PET-MAD-S 1.6+D3(BJ) (machine-learned potential) predicts that CdPtH6 (space group R-3m, #166) has a formation energy of 0.08 eV/atom.
PBE+U gives Bi2V4O11 (space group C2/m, #12) a formation energy of -2.23 eV/atom.
MACE-MPA-0 (machine-learned potential) gives thallium gallium ditelluride (space group P4/mmm, #123) a formation energy of -0.09 eV/atom.
PET-OMat-S (machine-learned potential) predicts that Rb2CaSnBr6 (space group P4/mmm, #123) has a formation energy of -1.68 eV/atom.
PBE+U gives GdMn4Zn8 (space group I4/mmm) a formation energy of -0.02 eV/atom.
PBE predicts that CoAgSnSb (space group Pmn2_1, #31) has a formation energy of 0.13 eV/atom.
LDA gives SbGa2As3 (space group Imm2, #44) (remark: doubtful: it relaxed to a cell whose proportions differ from the given one's by over 8%) a formation energy of -0.03 eV/atom.
In the lab, GaSe (phase not stated) shows a formation enthalpy of -38.5 kcal/mol (298 K). RPBE+D3 gives gallium(II) selenide (space group Fm-3m, #225) a formation energy of -0.44 eV/atom.
In the lab, HfO2 (P21/c) shows a formation enthalpy of -1144.7 kJ/mol, or -3.9547 eV/atom (monoclinic, 298 K). PBE gives monoclinic hafnium dioxide (remark: doubtful: it includes the strain energy of another functional's geometry) a formation energy of -3.45 eV/atom.
PET-OMAD-S (machine-learned potential) gives Al4N3As (space group Amm2) a formation energy of -0.86 eV/atom.
r2SCAN+D3(BJ) gives K5NaTe3 (space group P-62m, #189) (remark: doubtful: it includes the strain energy of another functional's geometry) a formation energy of -1.04 eV/atom.
PBEsol predicts that silver tetrathiophosphate (space group I-42m, #121) (remark: doubtful: it includes the strain energy of another functional's geometry) has a formation energy of -0.17 eV/atom.